Computed values

| crystal | space group | system | functional | remark | result |
|---|---|---|---|---|---|
| hydroxylated monoclinic ZrO2(-111), with 4.5 bridging OH per nm² | - | surface O atom (bonded to H and Zr, and to Ga of the adsorbate; accepting an H bond from O; 0.4 Å above the adsorbate-free surface's top heavy atom) beside intact adsorbed GaMe3, coverage 0.75 per nm² | r2SCAN on r2SCAN+rVV10 geometries | a bond of the surface opens | net Bader charge of the oxygen atom in the ground state -1.32 e; Bader charge on O in the core-hole state, including the charge of the hole -0.83 e |
| bixbyite In2O3 | Ia-3 | Mg on In's site next to Zn on In's site, charge 0, on the In site with 6 O at 2.13 to 2.23 Å, atom: O with 1 O at 1.52 Å, 1 Mg at 2.05 Å and 2 In at 2.37 to 2.39 Å, 2.1 Å from the defect | r²SCAN | - | net Bader charge on O in the ground state -0.76 e; defect-induced change in the Bader charge on oxygen 0.53 e |
| GaP | - | Zn-O pair (Zn(Ga)–O(P)), charge 0, atom: O with 3 Ga at 2.01 Å, part of the defect | r²SCAN | - | net Bader charge on O in the ground state -1.17 e |
| cubic Sc2O3 | Ia-3 | F on O's site next to a vacancy of Sc, charge -2, on the Sc site with 6 O at 2.12 Å | r²SCAN | - | average Bader charge of 2 O atoms 2.4 Å from the defect center -1.31 e; average Bader charge of 2 Sc atoms 2.5 Å from the defect center 2.07 e; average Bader charge of 2 O atoms 2.8 Å from the defect center -1.31 e; Bader charge of one Sc atom 2.9 Å from the defect center 2.07 e; average Bader charge of 2 O atoms 3.2 Å from the defect center -1.39 e; Bader charge of one Sc atom 3.2 Å from the defect center 2.06 e |
| cubic O3Y2 | Ia-3, no. 206 | H-Ca pair (H(i)–Ca(Y)), charge 0, on the Y site with 6 O at 2.28 Å, atom: O with 1 H at 0.99 Å, 3 Y at 2.34 to 2.62 Å, 1 Ca at 2.45 Å and 1 O at 2.80 Å, 1.0 Å from the defect | r²SCAN | - | net Bader charge on O in the ground state -1.43 e; defect-induced change in the Bader charge on oxygen 0.04 e |
| fluorinated wurtzite ZnO(10-10) slab, 11.9 F per nm² | - | surface O atom (bonded to 3 Zn, and to Xe of the adsorbate; 1.4 Å below the adsorbate-free surface's top heavy atom) beside reacted XeF2 (split into FXe (on O) and F (on Zn)), surface coverage 0.75 nm⁻² | r2SCAN on r2SCAN+rVV10 geometries | the surface is metastable, as it has a lower form; other products may be lower | net Bader charge of the oxygen atom in the ground state -1.11 e; Bader charge on O in the core-hole state, including the charge of the hole -0.75 e |
| MgO | Fm-3m | Al on Mg's site next to Li on Mg's site, charge 0 | r²SCAN | - | average Bader charge of 2 O atoms 1.4 Å from the defect center -1.67 e; average Bader charge of 2 O atoms 2.5 Å from the defect center -1.68 e; average Bader charge of 2 O atoms 2.6 Å from the defect center -1.66 e; Bader charge of one O atom 3.2 Å from the defect center -1.68 e; average Bader charge of 3 O atoms 3.3 Å from the defect center -1.67 e; average Bader charge of 3 Mg atoms 3.9 Å from the defect center 1.67 e |
| TiN(001)/m-ZrO2(010)/TiN(001) stack with 5.5 extra O atoms per nm² | - | O atom (bonded to 2 Ti at 1.94 to 2.07 Å and 1 Zr at 2.01 Å; 2.7 Å from the defect's centre; 1.7 Å into the monoclinic ZrO2(010) from the electrode's outer plane) at F on O's site (2.0 Å into the monoclinic ZrO2(010) from the electrode's outer plane) in a stack | r²SCAN | one small model of the interface | ground-state net Bader charge on the oxygen atom -1.18 e; increase in electron population on the core-hole atom from states within about 1 eV of the Fermi energy 0.00 |